First-principles data

RPA@PBEsol//r2SCAN+rVV10 run on InMe3 adsorbed on a free monolayer of MoS2, molecular adsorbate, areal density 0.72 nm⁻² (remark: not checked against measurements) finished: E_ad (negative values indicate attraction to the surface) = -0.46 eV
ωB97M-V//r2SCAN+rVV10 run on AlMe3 adsorbed on fluorinated α-Al2O3(0001), with 5.1 terminal F and 5.1 bridging F per nm², molecular adsorbate, areal density 0.73 nm⁻² (remark: not checked against measurements; partly dissociated, with a bond stretched by over 18%; counts from the monomer, though the vapour can be largely dimers; at best metastable, as a reacted form is lower in r2SCAN+rVV10) finished: E_ad (negative values indicate attraction to the surface) = -1.69 eV
r2SCAN+rVV10 run on NH3 on monoclinic ZrO2(001) after fluorination to 7.5 bridging F per square nanometre, molecular adsorbate, areal density 0.93 nm⁻² (remark: not checked against measurements) finished: E_ad (negative values indicate attraction to the surface) = -1.47 eV
ωB97M-V//r2SCAN+rVV10 run on SiMe3(NEt2) adsorbed on amorphous SiO2 with 4.1 OH per nm², molecular adsorbate, areal density 0.69 nm⁻² (remark: the same calculation in r2SCAN+rVV10 missed its lab check; one small patch, and a learned potential made the glass; the surface is metastable, as it has a lower form; at best metastable, as a reacted form is lower in r2SCAN+rVV10) finished: E_ad (negative values indicate attraction to the surface) = -1.02 eV
optB88-vdW//rev-vdW-DF2 run on CH3 adsorbed on Co/Si-terminated CoSi(100) (remark: the same calculation in rev-vdW-DF2 missed its lab check) finished: adsorption energy, with more negative values meaning stronger binding = -2.23 eV, ΔE_f [CH4(g)/H2(g) reference] = 0.18 eV
RPA+rSE@PBEsol//r2SCAN+rVV10 run on SiCl4 on hydroxyl-covered rutile SnO2 (110) with μ1-OH and bridging OH densities of 4.7 and 4.7 nm⁻², respectively, molecular adsorbate, areal density 0.78 nm⁻² (remark: not checked against measurements; depends on the slab's thickness) finished: E_ad (negative values indicate attraction to the surface) = -0.44 eV
optB88-vdW//rev-vdW-DF2 run on Cu(iPr-amd) adsorbed on Al-terminated θ-CuAl2(001) precovered with 15.9 Al per nm², 1.83 nm² cell, iPr-amd: N,N'-diisopropylacetamidinate (remark: the same calculation in rev-vdW-DF2 missed its lab check on clean surfaces) finished: adsorption energy, with more negative values meaning stronger binding = -4.70 eV, ΔE_ads relative to the clean surface (positive = weaker adsorption) = -0.27 eV
rev-vdW-DF2 run on NbI3 adsorbed on Si-terminated NbSi2(10-12) (remark: this method missed its lab check; the surface itself rearranges) finished: adsorption energy, with more negative values meaning stronger binding = -5.14 eV, ΔE_f (vs. Nb(s), HI(g), H2(g)) = -5.28 eV
RPBE//rev-vdW-DF2 run on SiH3N(C(CH3)(NCH3))(CH3) on Ru(10-15) (remark: the same calculation in rev-vdW-DF2 missed its lab check) finished: adsorption energy, with more negative values meaning stronger binding = -2.49 eV, formation energy relative to CH4(g), NH3(g), SiH4(g) and H2(g) = 2.78 eV
r2SCAN+rVV10 run on atomic F adsorbed on fluorinated hexagonal La2O3(0001), with 15.0 F per nm², adsorbate surface density 0.83 × 10¹⁸ m⁻² (remark: not checked against measurements; one of several forms of this termination; the surface is metastable, as it has a lower form; a bond of the surface opens) finished: E_ad (negative values indicate attraction to the surface) = -3.10 eV, adsorption energy referenced to half a gas-phase F2 molecule = -2.24 eV
HSE06-D3//r2SCAN+rVV10 run on AlCl3 adsorbed on the fluorinated wurtzite ZnO(10-10) surface with a surface F density of 11.9 nm⁻², molecular adsorbate, areal density 0.75 nm⁻² (remark: not checked against measurements; counts from the monomer, though the vapour can be largely dimers; the surface is metastable, as it has a lower form; at best metastable, as a reacted form is lower in r2SCAN+rVV10; a bond of the surface opens) finished: E_ad (negative values indicate attraction to the surface) = -2.15 eV
r2SCAN+rVV10 run on SiH4 adsorbed on a β-Si3N4(0001) surface terminated with 6.0 OH nm⁻² and 6.0 NH nm⁻², molecular adsorbate, areal density 0.67 nm⁻² (remark: not checked against measurements; the surface is metastable, as it has a lower form) finished: E_ad (negative values indicate attraction to the surface) = -0.28 eV
ωB97M-V//r2SCAN+rVV10 run on SiMe3Cl adsorbed on fluorinated bixbyite Y2O3(111), with 3.1 bridging F per nm², molecular adsorbate, areal density 0.52 nm⁻² (remark: not checked against measurements; at best metastable, as a reacted form is lower in r2SCAN+rVV10) finished: E_ad (negative values indicate attraction to the surface) = -0.95 eV
optB88-vdW//rev-vdW-DF2 run on SiO adsorbed on the Ni/Si termination of NiSi(111) (remark: the same calculation in rev-vdW-DF2 missed its lab check) finished: adsorption energy, with more negative values meaning stronger binding = -2.93 eV, E_form (ref. H2O(g), SiH4(g), H2(g)) = -1.70 eV
optB88-vdW//rev-vdW-DF2 run on MoF6 adsorbed on Mo(110) already carrying 10.7 Si adatoms per square nanometre, periodic surface cell of 1.12 square nanometres (remark: the same calculation in rev-vdW-DF2 missed its lab check on clean surfaces; the surface itself rearranges) finished: adsorption energy, with more negative values meaning stronger binding = -2.09 eV, ΔE_ads relative to the clean surface (positive = weaker adsorption) = 0.72 eV
RPA+rSE@PBEsol//r2SCAN+rVV10 run on H2S adsorbed on the clean MgO(100) surface, molecular adsorbate, areal density 0.71 nm⁻² (remark: at best metastable, as a reacted form is lower in r2SCAN+rVV10) finished: E_ad (negative values indicate attraction to the surface) = -0.28 eV
r2SCAN+rVV10//rev-vdW-DF2 run on Al(CH3)2Cl adsorbed on the Al/Co termination of CoAl(110) (remark: the same calculation in rev-vdW-DF2 missed its lab check; some starts fell apart, so it may be short-lived; the slab's lower magnetic state isn't used) finished: adsorption energy, with more negative values meaning stronger binding = -1.72 eV, E_f (vs. Al(s), CH4(g), HCl(g), H2(g)) = -1.50 eV
r2SCAN+rVV10//rev-vdW-DF2 run on Si-terminated MoSi2(10-11) slab (hexagonal bulk structure) with SiCl4 adsorbed (remark: the same calculation in rev-vdW-DF2 missed its lab check) finished: adsorption energy, with more negative values meaning stronger binding = -0.43 eV, E_form (ref. HCl(g), SiH4(g), H2(g)) = -3.76 eV
rev-vdW-DF2 run on TiCl3 on the Si-terminated (021) facet of TiSi2 in the C49 structure (axis convention a < c < b) (remark: this method missed its lab check; the surface itself rearranges) finished: adsorption energy, with more negative values meaning stronger binding = -2.46 eV, ΔE_f (vs. Ti(s), HCl(g), H2(g)) = -5.13 eV
optB88-vdW//rev-vdW-DF2 run on CoCl2 adsorbed on the (111) facet of CoSi2 with Si as the terminating layer (remark: the same calculation in rev-vdW-DF2 missed its lab check) finished: adsorption energy, with more negative values meaning stronger binding = -3.37 eV, ΔE_f (vs. Co(s), HCl(g), H2(g)) = -2.09 eV
rev-vdW-DF2//r2SCAN+rVV10 run on RuO4 on 1 ML H-capped 4H-SiC(0001) (one H atop each top Si), molecular adsorbate, areal density 1.02 nm⁻² (remark: not checked against measurements; at best metastable, as a reacted form is lower in r2SCAN+rVV10) finished: E_ad (negative values indicate attraction to the surface) = -0.24 eV
ωB97M-V//r2SCAN+rVV10 run on HCOOH/m-HfO2(-111), hydroxylated (terminal OH: 2.3 nm⁻², bridging OH: 2.3 nm⁻², H2O: 2.3 nm⁻²), molecular adsorbate, areal density 0.76 nm⁻² (remark: not checked against measurements; at best metastable, as a reacted form is lower in r2SCAN+rVV10) finished: E_ad (negative values indicate attraction to the surface) = -1.24 eV
ωB97M-V//r2SCAN+rVV10 run on AlCl3 adsorbed on the clean InP(110) surface, molecular adsorbate, areal density 0.68 nm⁻² (remark: the same calculation in r2SCAN+rVV10 missed its lab check; counts from the monomer, though the vapour can be largely dimers) finished: E_ad (negative values indicate attraction to the surface) = -2.42 eV
optB88-vdW//rev-vdW-DF2 run on AlH2(acac) adsorbed on Al-terminated RuAl(100), acac: acetylacetonate (remark: the same calculation in rev-vdW-DF2 missed its lab check) finished: adsorption energy, with more negative values meaning stronger binding = -3.00 eV, E_f (vs. Al(s), CH4(g), H2O(g), H2(g)) = 0.89 eV